Calculated properties

r²SCAN+rVV10 gives Sr2CaAs2 (Ibam) a 44 component of the elastic stiffness tensor in Voigt notation of 20.2 GPa, a 55 component of the elastic stiffness tensor in Voigt notation of 21.6 GPa and a 66 component of the elastic stiffness tensor in Voigt notation of 18.5 GPa.